DFT results

We ran transition-state theory on optB88-vdW//r2SCAN+rVV10 on the reaction Hacac → C5H7O2* + H* (by C-H scission; Hacac = acetylacetone (enol)) on amorphous-like RuO2 layer on Ru(0001) with 3.8 surface OH per nm² (modelling Ru's native oxide) (1.57 nm² slab cell, gas phase at 10 Pa) (remark: r2SCAN+rVV10 missed its lab check on sticking probabilities; a structure isn't fully relaxed; its electronic state is in doubt; one patch of a glass that a learned potential made; the path was followed in a higher electronic state; the product can fall back, so it assumes a further step that takes 1 s; with estimated vibrations) and found that its log₁₀ of the net reaction rate per surface site (s⁻¹) at 150 °C, side reactions ignored is -4.5, its log₁₀ of the net reaction rate per surface site (s⁻¹) at 250 °C, side reactions ignored is -6.5, its log₁₀ of the net reaction rate per surface site (s⁻¹) at 350 °C, side reactions ignored is -7.9 and its log₁₀ of the net reaction rate per surface site (s⁻¹) at 450 °C, side reactions ignored is -8.8.
We ran HSE06 (partly with r2SCAN force constants) + T-matrix and Boltzmann transport on a substitutional scandium impurity in cubic diamond (C) (defects of charge +1, ignoring scattering from mobile carriers) (remark: the same calculation in r2SCAN missed its lab check on dopants that give free carriers; rough, as its electronic state depends on the k-points) and found that its defect concentration for a 10% reduction in lattice thermal conductivity at 300 K is 1.2e+18 per cm³ and its defect concentration for a 50% reduction in lattice thermal conductivity at 300 K is 1.6e+19 per cm³.
When the reaction O-H* + Hf(NMe2)4 → O-Hf(NMe2)3* + HNMe2 (Hf(NMe2)4 = tetrakis(dimethylamido)hafnium) at a full inhibitor layer of dichlorodimethylsilane (bound by SiMe2Cl2 + H* → SiC2H6Cl* + HCl; 2.8 per nm²), less one molecule per cell, on amorphous SiO2 with 4.1×10¹⁴ OH/cm² (1.45 nm² of surface per supercell) is calculated with rev-vdW-DF2//r2SCAN+rVV10 (remark: not checked against measurements; one patch of a glass that a learned potential made; the slab has a lower form), the adsorbed-product state energy with respect to the isolated reactants is -1.55 eV and the E(separated products) − E(separated reactants) is -1.05 eV.
When bis(cyclopentadienyl)ruthenium adsorbed on AlN(0001) with every outermost Al atom capped, 75% by NH2 and 25% by NH3 (1.00 nm² of surface per supercell) is calculated with r2SCAN+rVV10 (remark: not checked against measurements; the polar slab has an unscreened field), the adsorption energy for molecular (undissociated) adsorption, negative if favorable is -0.56 eV.